Simulation summary

We ran hybrid DFT (HSE06) on orthorhombic AuKNa₂S₂ (Pnnm, #58) (remark: without LO-TO splitting) and found that its ω_max(Γ) is 372 cm^-1.